Ti$_6$In$_2$O [P$\bar{3}$m1], relaxed from P$\bar{3}$m1 | MACE-MPA-0 (machine-learned potential) (remark: without LO-TO splitting) | maximum zone-center phonon frequency (no LO-TO splitting) 441 1/cm
ordered In$_{0.5}$Al$_{0.5}$Cl$_3$ [C2] | PET-MAD-S 1.6+D3(BJ) (machine-learned potential) | volume 24.3 Å³ per atom